Computed values

K2LiAlH3F3 (R3m) by DFT-r2SCAN → atomic volume 12.0 Å^3/atom